NiCp2 adsorbed on Ir(111), with a quarter layer of O in fcc hollows (2×2), coverage 0.98 per nm², intact
functional: vdW-DF2
remark: partly dissociated, with a bond stretched by over 18%
closest bonding distance of adsorbate Ni to surface O: 1.97 angstrom